{"formula": "(11-20)-oriented Sn3SeTe2 surface", "sg": "P-3m1, no. 164", "case": "6.6 Å thick layer", "xc": "PBEsol", "work function [eV]": 4.25}
{"formula": "(100)-oriented NbMo surface", "sg": "P2/m, no. 10", "case": "3.7 Å thick layer", "xc": "r²SCAN", "work function [eV]": 3.76}